{"formula": "amorphous Ga-Zn-O with Ga:Zn = 1:1", "case": "O atom (neighbours Ga at 1.83 Å (which has 4 O), Zn at 1.97 Å (4 O), Zn at 2.03 Å (5 O)), defect-free, quenched sample 8, rearranged to a lower form, 1 eV broadening, energy scale calibrated to ZnO's measured peak", "xc": "LAK with a full core hole on r²SCAN geometries", "remark": "such values missed their lab check; a learned potential made the glass", "O K-edge onset energy (σ = 0.25 Mb) [eV]": 531.62, "centre of gravity of the oxygen K-edge X-ray absorption spectrum over 528–548 eV [eV]": 538.41, "O K-edge NEXAFS peak position (1st of 4) [eV]": 533.6, "O K-edge photoabsorption peak location (no. 2 of 4) [eV]": 535.9, "energy position of peak 3 of 4 in the O K-edge absorption spectrum [eV]": 538.5, "energy of the 4th of 4 peaks in the oxygen K-edge X-ray absorption spectrum [eV]": 541.0}
{"formula": "amorphous-Al₂O₃/β-Ga₂O₃(-201) stack", "case": "O atom (bonded to 3 Al at 1.78 to 1.93 Å; 2.3 Å from the defect's centre; 4.6 Å into the amorphous Al2O3 from the other interface) at an O vacancy (charge 0; 5.4 Å into the amorphous Al2O3 from the interface) in a stack", "xc": "r²SCAN ΔSCF on HSE06 geometries", "remark": "atoms' shifts narrowly missed their lab check; one small model of the interface; the glass has partly ordered; includes this model's interface dipole", "core-level O 1s binding-energy shift relative to the mean line inside the β-Ga₂O₃ without the defect [eV]": -0.52}
{"formula": "solid Ir(cod)(C5H5)", "case": "molecular crystal, space group P21/c, 4 formula units per primitive cell, hypothetical packing copied from the Co analogue", "xc": "r²SCAN+rVV10//rev-vdW-DF2", "remark": "the same calculation in rev-vdW-DF2 missed its lab check on differences between like compounds; melting and decomposition are ignored", "log₁₀(P_sat/Pa) at 25 °C": -2.6, "log₁₀(P_sat/Pa) at 50 °C": -1.2, "log₁₀(P_sat/Pa) at 100 °C": 1.1, "log₁₀(P_sat/Pa) at 150 °C": 2.8, "solid–vapour equilibrium temperature at 1 Torr [K]": 402}
{"formula": "TaC", "sg": "Fm-3m", "case": "added In atom, having taken the site of one C, which it pushed off", "xc": "DFT-r2SCAN", "net Bader charge of indium [e]": -0.26, "local magnetic moment on In [Bohr magnetons]": 0, "relaxation volume [Å^3]": 28.1, "minimum In-C distance [angstrom]": 2.08, "minimum In-Ta distance [angstrom]": 2.53}
{"formula": "dissociation of adsorbed SiH₄ into adsorbed SiH₃ and H on the Ni-covered, Si-terminated NiSi₂(111) surface (13.0 Ni nm⁻²)", "case": "1.15 nm² cell", "xc": "optB88-vdW//rev-vdW-DF2", "remark": "the same calculation in rev-vdW-DF2 missed its lab check on clean surfaces' barriers", "activation barrier relative to the adsorbed reactant [eV]": 0.09, "reverse activation energy relative to the separately adsorbed products [eV]": 0.38, "transition-state energy referenced to the vapour-phase reactant [eV]": -1.24}
{"formula": "Al(CH3CH(CH2)CH3)2Cl adsorbed on Al/Cu-terminated η2-CuAl(001) (axes b < c < a)", "xc": "optB88-vdW//rev-vdW-DF2", "remark": "the same calculation in rev-vdW-DF2 missed its lab check", "E_ads (negative if bound) [eV]": -2.13, "formation energy taking Al(s), CH₄(g), HCl(g) and H₂(g) as the reference states [eV]": 1.64}
{"formula": "fluorinated monoclinic HfO2(-111), with 18.3 F per nm²", "case": "F atom (bonded to Xe) of intact adsorbed XeF2, coverage 0.76 per nm²", "xc": "r²SCAN ΔSCF on r²SCAN+rVV10 geometries", "remark": "not checked against measurements; the surface is metastable, as it has a lower form; a bond of the surface opens; less sure, as electrons probably drifted into a level that the hole pulls down", "F 1s BE shift (reference: F attached to Xe in XeF₂ vapor) [eV]": 0.85, "screening contribution to the F 1s binding energy shift with respect to F bound to Xe in gaseous XeF₂ [eV]": -1.52}
{"formula": "diamond cubic Si", "sg": "Fd-3m", "case": "Zn on Si's site next to interstitial Na, charge 0, spin 1/2, about Cs symmetry, nucleus: Na with 1 Zn at 2.50 Å and 9 Si at 2.54 to 2.83 Å, part of the defect, 2.77 Å from the atom with the most spin", "xc": "PBEsol on HSE06 geometries", "remark": "probably depends on the cell's size", "e²qQ/h for ²³Na [MHz]": -1.37, "Voronoi spin population of the atom [electrons]": 0.014}